a-Ga-Zn-O (cation ratio Ga:Zn = 2:1), O atom (bonded to 3 Ga; 3.11 Å from the defect) at an O vacancy (charge +2; the missing O was bonded to 2 Ga and 1 Zn; nearest metals Zn at 2.4 Å, Ga at 2.5 Å, Ga at 2.8 Å, Ga at 2.9 Å and Zn at 3.3 Å); r2SCAN (remark: not checked against measurements; a learned potential made the glass; without the cell's charged background, about 0.2 eV higher per unit of positive charge; with the core hole its sign may differ); initial-state O 1s binding-energy shift (relative to its element's mean in the defect-free film) 0.07 eV; initial-state O 1s binding-energy shift (relative to the same atom without the defect) -0.04 eV
Ca-substituted InP (F-43m, 3.12% Ca occupancy on the In site, 6.1×10²⁰ cm⁻³), periodic array of neutral dopants, at the undoped r2SCAN+rVV10 lattice, no spin-orbit coupling; r2SCAN (remark: not checked against measurements); shift of the valence band edge on doping (aligned at the host's cores) 0.025 eV; spectral weight kept by the valence band edge 96 %; share of the valence band edge on Ca 1.7 %; shift of the conduction band edge on doping (aligned at the host's cores) 0.084 eV; spectral weight kept by the conduction band edge 94 %; share of the conduction band edge on Ca 0.1 %
coherently strained Al0.25Ga0.75N on GaN(0001), N atom (bonded to 4 Ga at 1.94 to 1.97 Å; 5.1 Å from the defect's centre; 1.0 Å into the Al0.25Ga0.75N from the interface at the Ga face (0001) of GaN) at an N vacancy (charge +1; 6.1 Å into the Al0.25Ga0.75N from the interface at the Ga face (0001) of GaN) in a stack; HSE06 (remark: one small model of the interface; the alloy is an ordered stand-in); intrinsic-atomic-orbital (IAO) charge of N (ground state) -0.86 e
ZnTe (F-43m) with 6.25% of the Zn atoms replaced by Ga (1.1×10²¹ cm⁻³), periodic array of neutral dopants, at the undoped r2SCAN+rVV10 lattice, no spin-orbit coupling; TASK on r²SCAN geometries (remark: not checked against measurements; the conduction band edge is ill-defined); shift on doping of the lowest level into which the conduction band edge splits (minority spin) -0.435 eV; spectral weight of the lowest level into which the conduction band edge splits (minority spin) 49 %; shift on doping of the second-lowest level into which the conduction band edge splits (minority spin) 0.214 eV; spectral weight of the second-lowest level into which the conduction band edge splits (minority spin) 47 %
Si–O bond scission in Si(OH)3-OSiH3, a molecular model of SiO2, via acidic hydrolysis with H3O⁺ in water, 4 further explicit waters, etchant at 1 mol/L, associative path; ωB97M-V/SMD//B3LYP-D4 (remark: this method missed its lab check; probably too high, as the hydronium must stay beside the bond); electronic energy of the product complex relative to the separated reactants -25.9 kJ/mol
O on C's site with added H near the interface of SiO2 on 4H-SiC(11-20), 2.5 Å into the 4H-SiC from interface 1; HSE06 (remark: one site in one model); net spin moment (charge state +1) 0.00 μB
zinc-blende CdTe (F-43m), interstitial H next to interstitial H, charge 0, D2d symmetry, local vibrational mode: the highest of 5, mainly a stretch of H-H; r2SCAN; anharmonic fundamental wavenumber (along this mode alone) 3994 cm-1; anharmonic first-overtone wavenumber 7720 cm-1; anharmonic fundamental wavenumber (with D in place of both H) 2880 cm-1; anharmonic H/D wavenumber ratio 1.387; anharmonic change of the wavenumber (from the harmonic one) -6.0 %
hydroxylated α-cristobalite SiO2(101) (single silanols, 4.9 OH/nm²), band of the O-C stretch of CH3 bonded to O (mixed with the Hf-O stretch of O bonded to C and Hf; the highest in wavenumber of 3 such; one mode per cell) at the reacting site before the step O-Hf(OMe)3* + H2S → O-Hf(OMe)2(SH)* + MeOH (earlier: Hf(OMe)4 monomer binds at O-H and loses OMe as MeOH), 1.6 nm² cell; r²SCAN+rVV10 (remark: such values missed their lab check in r2SCAN+rVV10); harmonic wavenumber 1207 cm-1; harmonic wavenumber with D in place of H 1204 cm-1